Calculated properties

| Compound | Space group | System | Functional | Remark | Result |
|---|---|---|---|---|---|
| ferroelectric orthorhombic HfO2 | - | complex formed by substitutional Ti on the Hf site and substitutional Zr on the Hf site, charge +1, spin 1/2, about C1 symmetry, nucleus: Hf with 7 O at 2.09 to 2.23 Å, 2.14 Å from the atom with the most spin | HSE06 | hardly checked against measurements for such a metal; a lower, rearranged state exists; the electron may be partly the host's own; the isotropic part lacks core polarization | isotropic hyperfine coupling constant of ¹⁷⁷Hf -17.5 MHz; ¹⁷⁷Hf dipolar HFC A_dip (A∥ = A_iso + 2A_dip) -0.57 MHz |
| amorphous In-Ga-Zn oxide (In:Ga:Zn = 5:1:6) | - | O atom (bonded to 1 In and 2 Zn at 1.86 to 2.03 Å), defect-free, quenched sample 5 | HSE06 on r2SCAN geometries | such values missed their lab check; a learned potential made the glass | nuclear quadrupole coupling constant C_Q of ¹⁷O 4.40 MHz |
| ordered Hf0.5Zr0.5O2 | Pc | complex formed by substitutional F on the O site and substitutional N on the O site, polar orthorhombic phase, Hf and Zr in alternate (001) planes, charge +1, spin 1/2, on the O site with 1 Hf and 2 Zr at a mean 2.11 Å and the O site with 2 Hf and 1 Zr at a mean 2.11 Å, about C1 symmetry, nucleus: O with 2 Zr at 2.03 to 2.14 Å and 1 Hf at 2.14 Å, 2.82 Å from the atom with the most spin | PBEsol on HSE06 geometries | this charge is never the stable one | a_iso(¹⁷O) -8.43 MHz; ¹⁷O anisotropic hfi parameter (A∥ − a)/2 -4.72 MHz; ¹⁷O quadrupole coupling constant 1.56 MHz; local spin population from Voronoi analysis 0.029 electrons |
| Si(110), with one H on each top Si atom | - | etch step (*Si)(*SiH)SiCl2 + HCl(g) → (*Si)SiCl3 + *SiH2 (HCl breaking the Si-Si chain bond; once the site has reacted with 1 HCl), 1.25 nm² cell | HSE06-D3(BJ)//r2SCAN+rVV10 with a ωB97M-V cluster correction | not checked against measurements | E_ads = E(surface + reactant) − E(surface) − E(reactant) -0.22 eV |
| Ge | - | complex formed by a substitutional N dopant and O at an interstitial site, q = 0, S = 1/2, approximately C1 symmetry, experimental lattice | HSE06 | - | total net spin on germanium atoms 0.90 electrons; total net spin on nitrogen atoms 0.10 electrons; total net spin on oxygen atoms 0.01 electrons |
| zinc blende ZnO with Co on 16.7% of the cation sites | - | stress-free, one quasi-random Zn40Co8O48 cell | r2SCAN+rVV10 | not checked against measurements; an electronic state is unsure | a lattice parameter 4.538 Å |
| amorphous In-Zn mixed oxide with a molar In-to-Zn ratio of 1:3 | - | metal atom (of those within 4 Å) whose 1s level changes most at an O vacancy (charge +2) | r²SCAN | such values missed their lab check; a learned potential made the glass; some sites include a lasting rearrangement of the glass | absolute ⁶⁷Zn C_Q (mean of 31 sites where that metal is Zn) 41.5 MHz; 31-site minimum of the magnitude of C_Q = eQV_zz/h for Zn-67 where the atom in question is Zn 14.5 MHz; largest absolute ⁶⁷Zn NQCC (C_Q) of 31 sites with Zn in that position 63.2 MHz; site-to-site variation in the absolute ⁶⁷Zn quadrupole coupling constant C_Q (1σ, 31 zinc sites) 15.8 MHz; size of the quadrupole coupling C_Q of ⁶⁷Zn, mean over the 18 sites where it's bonded to 3 O 53.9 MHz; size of the quadrupole coupling C_Q of ⁶⁷Zn, mean over the 13 sites where it's bonded to 4 O 24.2 MHz |
| bare Cu2O(111) | - | surface Cu atom (bonded to O, and to N of the adsorbate; 0.6 Å below the adsorbate-free surface's top heavy atom) beside intact adsorbed aniline, coverage 0.81 per nm² | HSE06 ΔSCF on r2SCAN+rVV10 geometries | its lab check passed, but had no case like this; another termination may be more stable; the surface is metastable, as it has a lower form; includes a rearrangement of the slab; its calibration, in a metal, may not carry over; less sure for a transition metal in a compound | Cu 2p3/2 core ionization energy (relative to the vacuum level of the surface with no adsorbate, calibrated using one experimental peak) 937.93 eV |
| Pca2₁ Hf0.25Zr0.75O2 with 3.12% Ba on cation sites, compensated by vacancies on 1.56% of O sites | - | unstressed, disorder represented by a single Zr24Hf7BaO63 quasirandom cell | PBEsol | not checked against measurements | ⟨ε∞⟩ 5.40 |
| dissociation of adsorbed Ta(CH3O)5 to adsorbed Ta(CH3O)4 and CH3O on N-terminated ε-TaN(10-11) | - | - | rev-vdW-DF2 | this method missed its lab check | reaction barrier measured from the adsorbed reactant 0.42 eV; transition-state energy referenced to the vapour-phase reactant -4.17 eV |
| Cu(111) (clean surface) | - | O atom (bonded to 3 Cu of the surface) of the adsorbed product of the step MoO2Cl2 → MoOCl2* + O*, θ = 1.14 nm⁻² | r2SCAN+rVV10 | not fully relaxed in its magnetic state; the product may have lower forms | d_min(O_ads–Cu_surf) 1.86 Å; length of the longest bond from oxygen to surface copper 1.87 Å; vertical position with respect to the top non-H surface atom prior to adsorption 1.1 Å |
| amorphous Ga-Zn mixed oxide with a molar Ga-to-Zn ratio of 1:1 | - | hydroxyl's H at interstitial H (charge +1) | r²SCAN | such values missed their lab check, which had only other elements; a learned potential made the glass; some sites include a lasting rearrangement of the glass | ²H quadrupole coupling e²qQ/h (C_Q), average magnitude over 32 sites 0.232 MHz; smallest ²H NMR quadrupolar coupling magnitude C_Q in a set of 32 sites 0.122 MHz; largest absolute ²H quadrupole coupling constant C_Q among 32 sites 0.305 MHz; standard deviation (1σ) of the magnitude of the ²H quadrupolar coupling constant C_Q over 32 sites 0.049 MHz; site-averaged ²H quadrupolar coupling magnitude abs(C_Q) over 6 sites with the host O bonded to 2 Ga 0.200 MHz; avg. absolute ²H QCC (C_Q, 12 sites, attached O bonded to 1 Ga + 1 Zn) 0.246 MHz |
| thermal ALD of NiAl on Al-terminated NiAl(100) from Ni(CH2CHCH2)Cp, then Al(CH3)3 | - | doses: 10 Pa for 2 s then 100 Pa for 10 s, with 5 s purges | a mean-field microkinetic model on optB88-vdW//rev-vdW-DF2 (worse than guessing on published processes) | this model missed its lab check; growth from the precursor alone may be false; the precursor already loosens a ligand as it lands; the model has no sink for the precursor's carbon, so any that stays limits growth; saturation is unsure, as dense layers rebuild the surface; the cycles deposit an excess of the co-reactant's metal, with solid C favoured; the co-reactant alone keeps depositing its own metal | net GPC (Al, 400 °C) 2.9 atoms/nm²; net GPC (Ni, 400 °C) 0.00 atoms/nm² |
| the aqueous cleavage of the Ge-O bond of GeH(GeH3)2-OH (a cluster model of germanium) by F⁻ | - | 3 further explicit waters, etchant at 1 mol/L, associative path | ωB97M-V/C-PCM//B3LYP-D4 | this method missed its lab check; the change with temperature is unreliable | log10 of the reaction rate per bond in 1/s from the Eyring equation at 80 °C with 1 M etchant -0.8 |
| 4H-SiC(0001), otherwise H-terminated | - | reaction H(g) + SiH2Cl* → SiH2* + HCl(g) (abstraction by a radical) at a surface Si atom, Si-H at a neighbouring site, 0.98 nm² periodic surface cell | r2SCAN+rVV10 | not checked against measurements | adsorption energy before reaction, E(adsorbed) − E(separated) -0.02 eV; reaction energy after desorption of the gaseous product, relative to the separated reactants -0.21 eV; E(adsorbed products) − E(separated reactants), before desorption -0.32 eV; E_des (product) 0.11 eV |
| T-phase (P42/nmc) ZrO2 (101) film with 6 layers of metal ions and vacuum on both sides | - | indexed on a 3.6 × 3.6 × 5.2 Å cell, with 2 H2O taken up on each face, doped with 1 La for Zr and 1 interstitial H per 45 Å² cell, dopants in the outermost cation layer | PBEsol on r2SCAN+rVV10 geometries | not checked against measurements; includes a lasting rearrangement of the host | E_sol (from H2O and hexagonal La2O3, releasing m-ZrO2) -1.691 eV per La |